DFT results

Crystal & Space group & System & experimental value & Functional & Remark & Specific surface energy [J m⁻²] \\
\hline
(111) L12 Co3Ta surface & Pm-3m, cubic & 6.2 Å film & - & SevenNet-0 (machine-learned potential) & - & 2.1 \\
(100) CdMg5O6 surface & C2/m, monoclinic & 13.9 Å film & - & MACE-MPA-0+D3(BJ) (machine-learned potential) & - & 2.6 \\
ScAlN2 & R-3m & (11-20) surface, 6.1 Å film & - & PET-OMat-S (machine-learned potential) & - & 2.3 \\
(0001) A-type O3Sc2 surface & - & 16.6 Å film & - & DFT-PBE & doubtful: it includes the strain energy of another functional's geometry & 0.4 \\
(11-20) CdSe2Zn surface & P3m1, trigonal & 6.2 Å film & - & PET-OMat-S (machine-learned potential) & - & 0.2 \\
(100) MoOS surface & Cmmm, orthorhombic & 6.9 Å film & - & MACE-MPA-0 (machine-learned potential) & - & -0.2 \\
(001) bcc Nb surface & - & 16.5 Å film & Nb (Im-3m): mean surface energy = 2.1 J/m² (high temperature, near melting point) & DFT-r2SCAN & doubtful: it includes the strain energy of another functional's geometry & 2.4 \\
(100) AlAsIn2P2 surface & Imm2, orthorhombic & 6.2 Å film & - & DFT-r2SCAN & doubtful: it includes the strain energy of another functional's geometry & 0.8 \\
(111) Cu2O surface & Pn-3m, cubic & 9.8 Å film & - & DFT-PBE & doubtful: it includes the strain energy of another functional's geometry & 0.7 \\
(11-20) Al3As2P surface & P3m1, trigonal & 8.0 Å film & - & DFT-PBE & - & 0.7 \\
RuO2 & P42/mnm & (001) surface, 6.2 Å film & - & DFT-r2SCAN & - & 2.0 \\
(11-20) wurtzite GaP surface & - & 3.9 Å film & GaP (F-43m): surface energy = 1.5 J/m² (single crystal, (110) face, indentation bend fracture) & MACE-MPA-0+D3(BJ) (machine-learned potential) & - & 0.9 \\